First-principles data

PBEsol predicts that antifluorite Mg2Ge (Fm-3m) has a unit-cell parameter a of 6.368 Å, a ρ of 3.118 g/cc and a mean distance to the closest neighbouring atom of 2.757 Å. In the lab, it shows a = 6.39 Å and a density of 3.09 g/cm³ (cubic).